Compound  Space group  Theory  Remark  Result  observed
LaCrAsS  P4/nmm  PBEsol  -  calculated band gap 0.0 eV  -
ScAlO3  R3m  PBE  -  compression modulus 192 GPa  ScAlO3 (orthorhombic perovskite, Pnma): bulk modulus 218 GPa (298 K)
Cs4MnAs2Cl12  R-3m  PET-OMat-S+D3(BJ) (machine-learned potential)  -  Voigt–Reuss–Hill shear modulus 10.13 GPa; Hill-averaged Young's modulus 25.27 GPa; C11 30.49 GPa; C12 9.82 GPa; C13 8.97 GPa; C33 33.32 GPa  -
Ge2Sb2S5  Cm  rVV10  doubtful: it includes the strain energy of another functional's geometry  E_f -0.3 eV atom⁻¹  -